DFT results

* monoclinic ZrO2 (P21/c), Ge on Zr's site next to Y on Zr's site, charge 0, spin 1/2, about C1 symmetry, nucleus: Zr with 7 O at 2.02 to 2.36 Å, 2.12 Å from the atom with the most spin: HSE06 hybrid DFT (remark: a lower, rearranged state exists; the isotropic part is numerically unsure by about 3 MHz; the isotropic part lacks core polarization) ⁹¹Zr isotropic hyperfine coupling constant 14.9 MHz
* zircon (ZrSiO4), Si vacancy (VSi), charge 0, spin 1, about C1 symmetry, nucleus: Zr with 8 O at 1.97 to 2.37 Å, 4.27 Å from the atom with the most spin: HSE06 hybrid DFT (remark: a lower, rearranged state exists; the state is in doubt; the isotropic part is numerically unsure by about 3 MHz; the isotropic part lacks core polarization) ⁹¹Zr isotropic hyperfine coupling constant -3.53 MHz
* ordered Hf0.5Zr0.5O2 (Pc, no. 7), F–Si complex (FO–SiHf), polar orthorhombic phase, Hf and Zr in alternate (001) planes, charge 0, spin 1/2, on the O site with 2 Hf and 1 Zr at a mean 2.11 Å, about C1 symmetry, nucleus: Zr with 7 O at 2.10 to 2.29 Å, 3.3 Å from the atom with the most spin: HSE06 hybrid DFT (remark: this charge is never the stable one; the isotropic part is numerically unsure by about 3 MHz; the isotropic part lacks core polarization) ⁹¹Zr isotropic hyperfine coupling constant -6.41 MHz